- BaGaAu4 [P6/mmm]: DFT-PBEsol density of states N(E) averaged over approximately E_F ± 0.4 eV 0.294 states/eV per atom
- wurtzite ZnS [P63mc], (10-10) surface, 13.1 Å film: HSE06@PBE calculated E_g^dir 3.489 eV [measured: bulk ZnS (2H, P63mc): band gap = 3.91 eV (2 K, gap at Gamma)]
- Al2S3 [R-3c], (10-10) surface, 5.2 Å film: DFT (LDA) surface energy per unit area 0.73 J/m²
- Ge3Si [P3m1], P atom occupying a Si lattice site (site 2 of 2), x_P = 12.5%: DFT-HSE06 calculated HOMO-LUMO energy gap ΔE_HL 0.000 eV